First-principles data

compound, space group, case, functional, largest displacement magnitude among host-lattice atoms [Å]
tetragonal Ca4Ag3Bi8, No. 115, "neutral bismuth antisite on the silver site (site 2 of 3), 30 atoms per supercell", DFT (PBEsol), 0.278